Compound & System & Functional & Remark & Result \\
\hline
pristine W(110) & reaction Hf(NMe2)4 → Hf(NMe2)3* + NMe2* (Hf(NMe2)4 = tetrakis(dimethylamido)hafnium) at a full inhibitor layer of aniline (bound by aniline → C6H6N* + ½ H2; 2.7 per nm²), less one molecule per cell,, 1.48 nm² surface unit cell, gas-phase pressure of 10 Pa & transition-state theory on r2SCAN+rVV10 & not checked against measurements; from a constrained structure, not a true saddle; with estimated vibrations & log₁₀ of the Arrhenius prefactor for the surface reaction starting from the adsorbed state, in s⁻¹, at 250 °C 8.2; log10 of the forward rate constant from the adsorbed state (s⁻¹) at 250 °C -3.6 \\
clean TiN(100) & reaction C2H3O2* + H2 → AcOH + H* at a full inhibitor layer of acetic acid (bound by AcOH → C2H3O2* + ½ H2; 5.6 per nm²), lateral cell area: 1.78 nm² & RPBE//r2SCAN+rVV10 & r2SCAN+rVV10 missed its lab check on layers' densities and losses; a lower path may exist; the saddle may be that of another motion; the top comes before the co-reactant splits & E$_a$ from the adsorbed state 1.32 eV; ΔE$_{TS}$ (vs. separated reactants) 1.41 eV \\
F-terminated amorphous HfO$_2$ (6.7 F nm⁻²) & reaction F* + HfCl4 → Cl* + HfFCl3, lateral cell area: 1.19 nm² & rev-vdW-DF2//r2SCAN+rVV10 & r2SCAN+rVV10 missed its lab check on barriers; includes a rearrangement of the surface; one patch of a glass that a learned potential made; the saddle may be that of another motion; the slab has a lower form & E$_a$ from the adsorbed state 0.58 eV \\
MoO$_2$Br$_2$-reacted amorphous WO$_3$ (4.1 OH/nm², tungsten native-oxide model), i.e. after O-H* + MoO$_2$Br$_2$ → O-MoO$_2$Br* + HBr & H2 adsorbed, 1.46 nm² surface unit cell, gas-phase pressure of 10 Pa & transition-state theory on ωB97M-V//r2SCAN+rVV10 & not checked against measurements; one patch of a glass that a learned potential made & log10 of the equilibrium fractional coverage by the intact molecule at 250 °C, ignoring reactions -7.1 \\